DFT results

PET-OMAD-S+D3(BJ) (machine-learned potential) predicts that SnSiSSe3 (space group P21/m) (remark: doubtful: it relaxed to a cell whose proportions differ from the given one's by over 8%) has an atomic volume of 21.0 Å^3/atom.

r²SCAN predicts that CdHg3Te4 (space group R3m) has a single-crystal elastic constant C44 of 11.90 GPa, a Poisson's ratio (Voigt–Reuss–Hill average) of 0.347, a longitudinal wave speed cL in a polycrystal of 2.857 km/s, a transverse sound velocity vt of the polycrystalline aggregate of 1.385 km/s and a θD from the mean sound velocity of 140.9 K.

LDA predicts that Ag4Cu3Al (space group I4/mmm) (+3.6% uniaxial strain along [001]) has a DOS near EF (about ±0.2 eV) of 0.282 states/eV per atom.

r²SCAN gives BaSrAg2PSb (space group Imm2) (on the lattice of BaSrAg2AsSb) a computed band-gap energy of 0.00 eV.

r²SCAN gives Fe2Pd3Ni (space group C2/m) a magnetic moment per atom of 1.38 μB/atom.

GFN1-xTB (tight binding) predicts that Al7N2P5 (space group I-4m2) has an atomic volume of 18.7 Å^3/atom.

SCAN+rVV10 gives Sr2RuS4 (space group I4/mmm) (at 1 GPa) a DOS near EF (about ±0.2 eV) of 0.617 states/eV per atom.

LDA predicts that FePO (space group P21/c) has a computed band-gap energy of 0.00 eV.

HSE06 gives Ti3NO2 (space group P-3m1) a DOS near EF (about ±0.2 eV) of 0.323 states/eV per atom.

HSE06 predicts that antifluorite Rb2O (at 1.5 GPa) has a cell length a of 6.661 angstrom, a crystal density of 4.201 g/cm^3, a mean NN distance of 2.884 angstrom, a minimum distance from Rb to its nearest neighbors of 2.884 angstrom, a distance from rubidium to the furthest atom in its first coordination sphere of 2.884 angstrom and a relative change in volume ΔV/V0 of -4.913 %. Experiment gives Rb2O (Fm-3m) at ambient pressure a density of 4 g/cm³. Experiment gives Rb2O (fluorite, Fm-3m) at ambient pressure a = 6.74 Å (X-ray diffraction).

HSE06@PBE gives a sheet of AlSe (-1% biaxial strain in its plane) a computed band-gap energy of 2.75 eV.

r²SCAN+rVV10 gives α-SnSe (space group Pnma) (+1.5% uniaxial strain along [001], other dimensions held) a reciprocal of the direction-averaged inverse hole effective mass of 0.339 m0, a strain energy of 0.555 meV per atom and a uniaxial stress (+ tensile, − compressive) of 0.481 GPa. Experiment gives unstrained SnSe (orthorhombic, distorted NaCl, Pnma) a hole mass of 0.15 m_e.